First-principles data

When an O atom (bonded to 3 Ga at 1.83 to 1.99 Å) (the lower in coupling of 2 such) in amorphous Ga2O3 (quenched structure 4, no defects) is calculated with LAK on r2SCAN geometries (remark: such values missed their lab check; a learned potential made the glass), the C_Q(¹⁷O) is 4.50 MHz.
When the reaction Zr(acac)* + F* + Hacac(g) → Zr(acac)2* + HF(g) at a top Zr atom (originally bonded to 6 F) on amorphous ZrF4 (1.39 nm² cell) is calculated with HSE06-D3(BJ)//r2SCAN+rVV10 (remark: not checked against measurements; a state may be metastable; crowded by its periodic images; one site of one small amorphous model), the ΔE of ligand uptake is -0.50 eV.
When Si-site S at a (110) planar stacking fault (SF) in tungsten silicide (WSi2) (#139) (rigid-body shift (1/4)[1-11]) is calculated with PBEsol on r2SCAN geometries (remark: not checked against measurements), the E_seg at the site nearest the fault plane, negative for binding is 0.366 eV and the E_seg at the most stable site near the fault, negative for binding is 0.023 eV.
We ran RPBE ΔSCF on r2SCAN+rVV10 geometries on a surface Co atom (bonded to 7 Si, and to C of the adsorbate; 0.4 Å below the adsorbate-free surface's top heavy atom) beside intact adsorbed CF2 on bare CoSi2(111), ending in a Si-Co-Si trilayer (coverage 0.91 per nm²) (remark: its lab check passed, but had no case like this; at best metastable, as a reacted form is lower) and found that its Co 2p3/2 core-level shift with respect to the substrate line is -0.04 eV.
When the reaction [C2H3O2]* + Ta(NMe2)5 → NMe2* + [C2H3O2]Ta(NMe2)4* (Ta(NMe2)5 = pentakis(dimethylamido)tantalum) at a full inhibitor layer of acetic acid (bound by AcOH → C2H3O2* + ½ H2; 7.6 per nm²) on clean (0001) facet of Ru (1.57 nm² supercell, gas pressure 10 Pa) is calculated with transition-state theory on r2SCAN+rVV10 (remark: not checked against measurements; a surface atom is drawn up, over an unknown barrier; from a constrained structure, not a true saddle; the final products' energy is unknown; with estimated vibrations), the log10 of the net rate per site in s⁻¹ at 150 °C, ignoring competing reactions is -83.1, the log10 of the net rate per site in s⁻¹ at 250 °C, ignoring competing reactions is -68.4 and the log10 of the net rate per site in s⁻¹ at 350 °C, ignoring competing reactions is -58.4.
When an O atom (bonded to 2 In, 1 Ga and 1 Zn at 1.88 to 2.25 Å) in amorphous phase of In-Ga-Zn-O with 3:1:2 cation stoichiometry (quenched structure 7, no defects) is calculated with DFT (r2SCAN) (remark: such values missed their lab check; a learned potential made the glass), the C_Q(¹⁷O) is 1.53 MHz and the quadrupolar asymmetry parameter η_Q is 0.34.
When the reaction Ru(cyclo[CH2CHCHCHCHCH])(C6H6)* → Ru(C6H6)* + cyclo[CH2CHCHCHCHCH]* on Ru/Si-terminated CsCl-type RuSi(110) is calculated with optB88-vdW//rev-vdW-DF2 (remark: the same calculation in rev-vdW-DF2 missed its lab check), the E_a from the adsorbed reactant is 0.94 eV.
We ran ωB97X-D3(BJ) on gaseous HfBr(NMe2)3 (name: bromotris(dimethylamido)hafnium) and found that its Hf-Br internuclear distance is 2.554 angstrom, its hafnium–nitrogen distance (centre to ligand) is 2.017 angstrom, its θ(Br–Hf–N) is 111 degrees and its angle subtended at Hf by two N atoms is 108 degrees.
When the gas-phase reaction [GaCl2(NEt2)]2 → 2 GaCl2(NEt2) is calculated with r2SCAN-D4//PBE0-D3(BJ) (remark: not checked against measurements), the dissociation enthalpy at 298 K is 236.8 kJ/mol.
When the reactant complex of the gas-phase ligand exchange SiH3N(CH3)2 + Al(CH3)3 → SiH3CH3 + Al(N(CH3)2)(CH3)2 (spin singlet) is calculated with ωB97M-V//ωB97X-D3(BJ) (remark: not checked against measurements), the relative enthalpy at 298 K (vs. separated reactants) is -95.3 kJ/mol.
We ran DLPNO-CCSD(T)/CBS//B3LYP-D4 plus ωB97M-V/SMD solvation on the aqueous-phase reaction between HF and GaCl2(AsH2)(H2O) forming AsH3 and GaFCl2(H2O) (un-ionized molecules at 1 M in pure water, without explicit solvation) (remark: checked against only a few measurements; the continuum hydrates HF too weakly) and found that its ΔG of reaction (25 °C) is -26.1 kJ/mol.
When O-vacancy defect near the interface of an amorphous HfO2 film on amorphous InGaZnO4 (1.5 Å into the amorphous HfO2 from interface 2, total charge +2, reaction: among the atoms of H in the O vacancy + H on a nearby anion, a step that breaks Hf-O, Hf-O, Hf-O and O-H and forms Hf-O, Hf-O and O-H) is calculated with DFT (r2SCAN) (remark: one path at one site in one model; a more direct path may be much lower; not checked against measurements), the forward barrier height is 1.34 eV and the energy of the transition state relative to the final state is 1.30 eV.
We ran r2SCAN+rVV10 on a 6-atom Cu cluster on bare W-terminated WC(0001) (most favorable stacked or standing-up configuration) and found that its d_min(Cu-Cu) in the cluster is 2.29 angstrom, its shortest distance to a surface W atom is 2.43 angstrom, its total Bader charge of the cluster is -1.19 e, its Σm_Hirshfeld over the cluster atoms (spin only) is 0.0 Bohr magnetons and its energy to detach the cluster from the support with its shape held frozen (positive if bound) is 12.45 eV.
We ran HSE06 on r2SCAN+rVV10 geometries on a free-standing (001) film of 3 cation layers cut from α-PbO2-type (Pbcn) TiO2 (indexed on a 4.5 × 5.5 × 4.9 Å cell, bare) (remark: not checked against measurements; the k-mesh can miss a band edge) and found that its electron affinity from the bulk CBM, averaged over both surfaces is 4.00 eV.
We ran r2SCAN+rVV10//rev-vdW-DF2 on the reaction ZrCl* → Zr* + Cl* on Si-terminated ZrSi2(021) (axes c < a < b) (remark: this method puts whole depositions too far uphill) and found that its Δ_rE for separately adsorbed species is 0.66 eV.
We ran ωB97M-V/SMD//B3LYP-D4 on Ta–O bond cleavage in TaO(OH)2-OTaO(OH)2 (a cluster model of Ta2O5) by OH⁻ in aqueous solution (hydrolysis in 1 M etchant with 3 extra explicit solvent waters) (remark: this method missed its lab check; the metal has fewer neighbors than in many solids, so may react far more easily than its film; the metal may hold too few waters; ωB97M-V's barriers on metals are below measured ones; forms with a further bridge, which can be much lower, were left out) and found that its gas-phase ΔE_el part of the activation Gibbs energy at 25 °C is 63.3 kJ/mol, its implicit solvation contribution to the free energy barrier at 25 °C is 8.2 kJ/mol, its ZPE part of the Gibbs barrier (25 °C) is 2.5 kJ/mol, its thermal enthalpy contribution to ΔG‡ at 25 °C is -3.4 kJ/mol and its entropic contribution (−TΔS‡) to the Gibbs free energy of activation at 25 °C is 5.6 kJ/mol.
When Si–N bond rupture upon H3PO4 attack on the silicon nitride model compound Si(NH2)2F-NHSiH3 in aqueous media (no further explicit waters, etchant at 1 mol/L, associative path) is calculated with LC-ωPBE-D3(BJ)/SMD//B3LYP-D4 (remark: this method missed its lab check), the complexation free energy at 25 °C (reactant complex minus separated reactants) is -9.8 kJ/mol, the first transition-state free energy referenced to the reactants at infinite separation (silicon–oxygen bond formation, 25 °C) is -3.1 kJ/mol, the free-energy difference at 25 °C (first intermediate, an adduct, minus separated reactants) is -49.7 kJ/mol, the G(TS2) − G(separated reactants) for H transfer at 25 °C is -38.7 kJ/mol, the relative Gibbs energy of the adduct INT2 (25 °C, separated reactants as zero) is -59.7 kJ/mol and the ΔG‡ for Si-N bond cleavage via TS3 measured from the separated reactants at 25 °C is -21.6 kJ/mol.
We ran RPBE//r2SCAN+rVV10 on the etch step *Hf + *OH + HCl(g) → *Hf-Cl + H2O(g) (HCl turning OH into H2O; once the site has reacted with 1 HCl) on bare a-HfO2 slab (lateral cell area of 1.19 nm²) (remark: not checked against measurements; one patch of a glass that a learned potential made) and found that its adsorption energy before reaction (negative if bound) is 0.15 eV, its E_rxn, isolated reactants to isolated products is 0.14 eV, its reaction energy to the adsorbed products, referenced to the separated reactants, excluding desorption is 0.16 eV and its reaction energy of the product desorption step is -0.01 eV.
We ran PBEsol on HSE06 geometries on a carbon atom occupying an oxygen lattice site in baddeleyite (zirconium(IV) oxide) (charge -1, spin 1/2, on the O site with 4 Zr at a mean 2.21 Å, about C1 symmetry, nucleus: Zr with 6 O at 2.07 to 2.32 Å and 1 C at 2.19 Å, 2.19 Å from the atom with the most spin) (remark: this charge is never the stable one) and found that its ⁹¹Zr nuclear quadrupole coupling constant (NQCC) is -26.0 MHz and its spin density integrated over the atom's Voronoi cell is 0.023 electrons.
We ran hybrid DFT (HSE06) on a hydrogen interstitial defect in cubic cadmium monosulfide (#216) and found that its max. stable charge state q is 1 e and its lowest charge state that is stable is 0.00 e.
When interstitial Cl in amorphous In-Ga-Zn oxide (In:Ga:Zn = 3:2:1) (at a site where it rests at charge -1 as a chloride ion, with Cl bonded to In at 2.56 Å, Zn at 2.64 Å, In at 2.94 Å, Fermi level at the conduction band minimum, against ½Cl2) is calculated with DFT (r2SCAN) (remark: a learned potential made the glass; not checked against measurements; one site in one model), the formation energy in charge state -1 is -0.79 eV.
We ran r2SCAN+rVV10 on one He atom in a-Al2SiO5 (transition state for passage through the bottleneck of one cell (ring of 2 Al, 3 Si and 5 O), centred 1.67 Å from the nearest atom of the undeformed glass, tightest contact He to O at 2.08 Å) (remark: a learned potential made the glass) and found that its q_Bader(He) is -0.04 e, its max. glass-atom displacement is 0.40 angstrom and its glass deformation energy E_def is 0.27 eV.
When the reaction N-H* + ZnEt2 → N-ZnEt* + C2H6 (first ligand exchange) on β-Si3N4(0001) with 6.0 NH2 and 6.0 NH per nm² (1.50 nm² cell) is calculated with transition-state theory on ωB97M-V//r2SCAN+rVV10 (remark: r2SCAN+rVV10 missed its lab check on barriers), the log10 of the rate constant in s⁻¹ from the adsorbed state at 300 °C is 0.8 and the log10 of the rate constant in s⁻¹ from the adsorbed state at 400 °C is 2.5.
When a single W adatom on bare AlN(10-10) (unreacted with the surface) is calculated with DFT-PBEsol (remark: the same calculation in r2SCAN+rVV10 missed its lab check), the binding energy relative to the free atom (positive = bound) is 3.96 eV.